{"formula": "Hf6RuAl2", "sg": "P-62m", "case": "neutral Al vacancy, 27-atom cell, from the pure elements", "xc": "AM05", "remark": "doubtful: it includes the strain energy of another functional's geometry", "ΔEf [eV]": 3.22}
{"formula": "α-Ta2C", "sg": "P-3m1", "case": "Zn substituting for Ta, 1 in 18", "xc": "PBEsol", "substitutional energy [eV]": 3.12}